Computed values

Within ωB97M-V//r2SCAN+rVV10 with a CCSD(T) cluster correction, the reaction O-Sn(NMe2)3* → O-Sn(NMe2)(NMeCH2)* + HNMe2 (hydrogen transfer between ligands; following O-H* + Sn(NMe2)4 → O-Sn(NMe2)3* + HNMe2; the grafted Sn is bonded to one O of the surface) on hydroxylated α-cristobalite SiO2(101) with 4.9 single silanols per nm² (1.63 nm² surface cell) (remark: not checked against measurements; a lower path may exist) is found to have a forward reaction barrier, E_a,fwd of 2.10 eV.
The reaction Si-H* + SiH2I2 → Si-SiH2I* + HI on Si(100)-(2×1):H with one H per dimer atom (1.18 nm² supercell) was studied in r2SCAN+rVV10 (remark: this method missed its lab check on barriers; other bonds change too; the saddle may be that of another motion), where its activation energy E_a referenced to the adsorbed state equals 1.58 eV, its apparent barrier (transition state vs. separated reactants) equals 1.21 eV and its largest barrier from a minimum on the path itself equals 1.71 eV.
The etch step (*N)SiF3 + H2O(g) → *NH + SiF3(OH)(g) (H2O breaking the last Si-N back bond; once the site has reacted with 2 HF; the site also has a dative bond) on β-Si3N4 (0001) slab with 6.0 surface NH2 and 6.0 surface NH per square nanometer (1.50 nm² surface cell) was studied in r2SCAN+rVV10 (remark: this method missed its lab check on barriers; the reference surface relaxed to a lower form), where its activation energy E_a, referenced to the adsorbed state equals 1.11 eV, its energy of the transition state relative to the isolated reactants equals 0.52 eV and its reverse barrier from the adsorbed products equals 1.58 eV.